DFT results

- monoclinic YSc4N5 (C2/m, monoclinic): PBEsol ρ_calc 4.756 g/cm3, mean nearest-neighbor separation 2.221 Å, a 10.68 Å, b lattice parameter 3.220 Å, lattice parameter c 7.901 Å, interaxial angle β in the conventional cell 119.5 degrees